DFT results

Calculations on aqueous [Fe(OH)2(H2O)3] (distorted trigonal bipyramidal, quintet) with ωB97M-V/SMD//B3LYP-D4 with no outer waters yield a Wiberg bond order from Fe to hydroxide of 0.36, a lowest Wiberg bond order from Fe to water of 0.11 and a highest Wiberg bond order from Fe to water of 0.14.